Calculated properties

Q: What does r2SCAN give for PdCu6Au in P-6m2, #187?
A: The bulk modulus K is 164 GPa.